DFT results

According to GGA-PBE, willemite-II Si3N4 (space group I-43d) (remark: doubtful: it includes the strain energy of another functional's geometry) has a relative energy E_rel (reference: P63/m structure) of 81.50 meV per atom.